First-principles data

## La3Rh2In3 [P-1], neutral La vacancy (14-fold site), 32-atom cell, from the pure elements
r2SCAN+SOC results
remark: doubtful: it includes the strain energy of another functional's geometry
formation energy: 2.64 eV